First-principles data

| Formula | Symmetry | Functional | Result | experiment |
|---|---|---|---|---|
| TiPtZn | No. 194 | r2SCAN | cell volume per atom 14.8 Å3/atom | - |
| CsCrVCl6 | P312 | r²SCAN+U+rVV10 shifted to the HSE06 gap | RI at 589 nm (polarization ⊥ c) 2.79; real part of the refractive index for E ∥ c at 589 nm 1.75 | - |
| Ga₂Te₃ (digallium tritelluride) | No. 8 | HSE06 | calculated fundamental gap including spin–orbit effects 0.00 eV | Ga2Te3 (defect zincblende, F-43m): band gap = 1.35 eV |
| Sr10Nb5O14N5 | C2/m | r2SCAN | ρ 5.28 g/cm3 | - |
| La₃Fe₂Pd₂Ge₄ | No. 71 | r2SCAN | La-5d N(EF) per eV per La atom 0.50; La-4f N(EF) per eV per La atom 0.053; Fe-3d N(EF) per eV per Fe atom 0.28; Pd-4d N(EF) per eV per Pd atom 0.13; Ge-4s N(EF) per eV per Ge atom 0.007; Ge-4p N(EF) per eV per Ge atom 0.26 | - |
| Bi₂CuPtO₆ | No. 14 | r²SCAN+U | magnitude of the Cu quadrupole coupling constant 71.1 MHz; highest-frequency Cu NQR line 35.7 MHz | - |
| C₁₃H₁₃N₅S | No. 2 | r²SCAN+rVV10 shifted to the HSE06 gap | direct-transition absorption onset at α = 1 × 10⁴ cm⁻¹ 3.67 eV; calculated onset energy in excess of the band gap Eg 0.07 eV; direct-transition absorption onset at α = 10 × 10⁴ cm⁻¹ 3.77 eV; direct absorption coefficient at 589 nm 0.00 per μm; ideal solar cell efficiency for a 0.5 μm thick absorber with direct absorption only 0.6 % | - |
| Na₄PaNp₃N₈ | No. 166 | r2SCAN | formation enthalpy -1.20 eV per atom | - |
| IrPdIn2 | P4/mmm | r2SCAN | interband contribution to ε2 at 3 eV 11; interband contribution to ε2 at 5 eV 9.9 | - |
| Y2Pd3AlSi4 | P-4m2 | r2SCAN | nearest-neighbour Pd–Si distance 2.40 Å; nearest-neighbour Al–Si distance 2.54 Å; nearest-neighbour Y–Si distance 3.02 Å | - |
| Y₅MgIn₆ | No. 71 | r2SCAN | electronic DOS at the Fermi energy 0.56 per eV per atom | - |
| IrCuSn₂ | No. 164 | r2SCAN | 5d orbital population per Ir atom (occupied states) 8.2; centre of gravity of the occupied Ir 5d states with respect to the Fermi energy -2.78 eV; 3d orbital population per Cu atom (occupied states) 9.7; centre of gravity of the occupied Cu 3d states with respect to the Fermi energy -3.43 eV; 5s orbital population per Sn atom (occupied states) 1.5; centre of gravity of the occupied Sn 5s states with respect to the Fermi energy -7.49 eV | - |